Calculated properties

compound & symmetry & case & theory & remark & result \\
\hline
YNbN2 & P63/mmc & (11-20) surface, 4.7 Å film & GGA-PBEsol & - & workfunction 3.06 eV \\
Ga$_{2}$InP$_{3}$ & P3m1 & Cd substituting for Ga (site 3 of 4), 1 in 12 & GGA-PBEsol & doubtful & energy of substitution 1.24 eV \\
CuYSe$_{2}$ & P2/m & - & PET-OMat-S (machine-learned potential) & - & Voigt–Reuss–Hill shear modulus 27.85 GPa; Young's modulus (Voigt–Reuss–Hill average) 71.00 GPa; VRH Poisson's ratio 0.275; v$_{L}$ (polycrystal) 4.027 km s⁻¹; shear sound speed (polycrystalline) 2.244 km s⁻¹; Debye temperature from elastic wave velocities 260.4 K \\
InAg$_{2}$Zr & Fm$\bar{3}$m & - & r²SCAN & - & lattice parameter a 6.759 Å; mass density 9.075 g/cc; mean nearest-neighbor separation 2.927 Å; shortest interatomic contact 2.927 Å \\
ZrYAs & I4/mmm & neutral native Y interstitial, 30-atom cell & r²SCAN & - & D(E) averaged from about 0.4 eV below to about 0.4 eV above E$_{F}$ 0.689 states/eV per atom \\
Zn$_{2}$Si$_{2}$P$_{3}$As & C2 & Sb substituting for As, 1 in 4 & MACE-MPA-0 (machine-learned potential) & - & energy of substitution 0.83 eV \\
Ag2HgGeSe3Te & Cm & - & DFT-LDA & doubtful: it includes the strain energy of another functional's geometry & ΔE$_{f}$ -0.11 eV/atom \\
Sb6S4Te5 & Cm & sheet, 1 layer & r2SCAN+rVV10+SOC & - & directional harmonic mean hole mass ⟨1/m$_{h}$*⟩⁻¹ 0.459 m₀ \\
Cu$_{2}$NiMn & I4/mmm & - & MACE-MPA-0 (machine-learned potential) & - & Voigt–Reuss–Hill shear modulus 60.86 GPa; Young's modulus (Voigt–Reuss–Hill average) 160.7 GPa; elastic tensor component C$_{11}$ 187.4 GPa; elastic tensor component C$_{12}$ 145.8 GPa; elastic tensor component C$_{13}$ 118.2 GPa; elastic tensor component C$_{33}$ 204.1 GPa \\
CaY4Pt5 & - & (101) film, about 10 Å thick ({510} on the underlying cubic axes) & GGA-PBEsol & - & D(E) averaged from about 0.2 eV below to about 0.2 eV above E$_{F}$ 0.559 states/eV per atom \\
Ga$_{3}$NP$_{2}$ & I$\bar{4}$m2 & neutral P vacancy, 30-atom cell, from the pure elements & GGA-PBEsol & - & formation energy 2.11 eV \\
SrS2O6 & R3 & sheet, 3 layers & N12-SX & doubtful: the cells may differ in a second way, such as a distortion that only some of them made, so their differences needn't come from the stated change & calculated min. direct gap 7.500 eV \\
Al$_{3}$CuAg & P$\bar{3}$m1 & (11$\bar{2}$0) slab, 8.4 Å film & GGA-PBEsol & - & workfunction 4.49 eV \\
In$_{3}$AlPAsSb$_{2}$ & Amm2 & - & HSE & - & ΔE$_{f}$ -0.27 eV/atom \\
CuIrMg$_{3}$ & Cmcm & - & MS-B86bl & - & D(E) averaged from about 0.2 eV below to about 0.2 eV above E$_{F}$ 0.405 states/eV per atom \\
Pb$_{3}$SnBa$_{2}$Te$_{6}$ & Cm & - & BLYP & - & calculated bandgap energy 1.25 eV \\